First-principles data

[r²SCAN+rVV10] amorphous SiO2 of ordinary density, built by bond switching, one CH4 molecule, at one cell's lowest site, centred 3.07 Å from the nearest atom of the undisturbed glass, closest contact H to O 2.56 Å, at rest (remark: the glass is a bond-switching model): highest harmonic frequency of the guest (host atoms fixed) = 3140 cm-1, 2nd highest harmonic frequency of the guest (host atoms fixed) = 3140 cm-1, harmonic vibrational frequency of the guest's 3rd highest mode with the glass atoms frozen = 3120 cm-1, 4th highest harmonic frequency of the guest (host atoms fixed) = 3010 cm-1, 5th highest harmonic frequency of the guest (host atoms fixed) = 1540 cm-1, 6th highest harmonic frequency of the guest (host atoms fixed) = 1540 cm-1